Cu (Fm-3m), interstitial-interstitial B–C complex, supercell: 108 sites, separation: 4.35 Å, shared host neighbors: none, Cu neighbors: 6 for B, 6 for C by DFT-r2SCAN → relaxation volume change ΔV_rel on pairing -0.1 Å^3, max. displacement of a matrix atom 0.18 Å, B Bader charge -0.25 e, shortest boron-copper distance 1.94 Å, C Bader charge -0.93 e, shortest carbon-copper distance 1.91 Å